Simulation summary

[LAK on r2SCAN geometries] amorphous InGaZnO4 of low density (5.53 g/cm³), O atom (bonded to 1 In, 1 Ga and 1 Zn; 2.44 Å from the defect) at an O vacancy holding one H (charge -1; as H on metal; the missing O was bonded to 1 In and 2 Ga; nearest metals Ga at 1.6 Å, In at 2.3 Å, Ga at 2.6 Å, Zn at 3.5 Å and Ga at 3.5 Å) (remark: such values missed their lab check; a learned potential made the glass; metals trap two of the electrons, and in HSE06 such forms are almost never as stable as charge +1; includes a lasting rearrangement of the glass): ¹⁷O quadrupolar coupling constant C_Q = 4.80 MHz